DFT results

r²SCAN predicts that interstitial O near the interface of amorphous ZrO2 on amorphous Al2O3 (5.1 Å into the amorphous Al2O3 from interface 2, bonded to 2 O at charge +2, bonded to 3 Al at charge -2) (remark: one site in one model; a metastable level in HSE06; the glass itself may hold the carrier; the defect moves or rebonds away from this site; not converged with the cell's size; the same calculation in HSE06 missed its lab check) has a (-1/-2) charge transition level above the a-ZrO2 VBM of 0.98 eV.